Simulation summary

Rb2KTlCl4 in P2/m by r2SCAN+rVV10 -> shortest K–Cl distance 3.15 Å, shortest Tl–Cl distance 3.19 Å, shortest Rb–Cl distance 3.23 Å
BaGa<sub>2</sub>Bi<sub>2</sub> in No. 139 by r2SCAN+rVV10 -> minimum Ga–Ga interatomic distance 2.55 Å, shortest Ga–Bi distance 2.97 Å, shortest Ba–Ga distance 3.66 Å
CuPSe<sub>4</sub> in No. 15 by r2SCAN+rVV10 -> shortest P–Se distance 2.20 Å, shortest Cu–Se distance 2.33 Å
AuTeSe in No. 13 by r2SCAN+rVV10 -> shortest Au–Se distance 2.54 Å, shortest Au–Te distance 2.68 Å
K2BaBr6 in P-1 by r2SCAN+rVV10 -> minimum Br–Br interatomic distance 2.46 Å, shortest Ba–Br distance 3.19 Å, shortest K–Br distance 3.21 Å
Ti<sub>2</sub>PtSi<sub>2</sub> in No. 12 by r2SCAN -> minimum Si–Si interatomic distance 2.28 Å, shortest Pt–Si distance 2.36 Å, shortest Ti–Si distance 2.60 Å
CsKCaF<sub>4</sub> in No. 107 by r2SCAN -> shortest Ca–F distance 2.20 Å, shortest Cs–F distance 2.75 Å, shortest K–F distance 2.80 Å
Ti<sub>6</sub>WGa<sub>5</sub> in No. 12 by r2SCAN -> shortest Ti–Ga distance 2.72 Å, shortest Ti–W distance 2.73 Å
CoSeI in No. 59 by r2SCAN+rVV10 -> shortest Co–Se distance 2.38 Å, shortest Co–I distance 2.57 Å
RbK3H4 in Pm-3m by r2SCAN -> shortest K–H distance 2.88 Å, shortest Rb–H distance 2.88 Å
Th(SO<sub>4</sub>)(TeO<sub>3</sub>) in No. 14 by r2SCAN+rVV10 -> shortest S–O distance 1.45 Å, shortest Te–O distance 1.85 Å, shortest Th–O distance 2.20 Å
Tl<sub>6</sub>I<sub>5</sub>F in No. 12 by r2SCAN+rVV10 -> shortest Tl–F distance 2.71 Å, shortest Tl–I distance 3.36 Å